Calculated properties

formula	space group	case	theory	volume [Å³ per atom]
Zr2AlC MAX phase	#194	-	hybrid DFT (HSE06)	17.2
ordered In0.5Al0.5P	#115	+1% uniaxial strain along [001]	DFT-PBEsol	22.8
GeSnSTe	I-4m2	-	DFT (r2SCAN)	26.1
AgIn3P2Se2	#115	-	DFT (r2SCAN)	26.9
FeTi2Te4	#12	-	PET-OMat-S (machine-learned potential)	23.5
ZnTiO3	#155	-	DFT-PBEsol	10.3
NbGeO4	#65	-1% biaxial strain in the (001) plane	DFT (r2SCAN)	10.4
NbMn2Ga	Fm-3m	spins alternating (110) planes	DFT (r2SCAN)	14.5